DFT results

Formula; Symmetry; System; Functional; Result
tetragonal Pt2CuIn; I4/mmm; (100) slab, thickness t = 8.1 Å; HSE12s; density of states within about 0.2 eV of the Fermi level 0.302 states/eV per atom
GaCl; C2/m; sheet, 1 layer; HSE06+D3; calculated band gap 1.54 eV